crystal  system  theory  on-site spring constant k$_{min}$ of chromium in the most compliant direction [eV/Å²]  on-site IFC of Cr (intermediate axis) [eV/Å²]  on-site IFC of Cr (stiffest axis) [eV/Å²]
w-AlN  Cr$_{Al}$ defect, charge state +1, 2 unpaired electrons  HSE06  22.5  27.5  27.5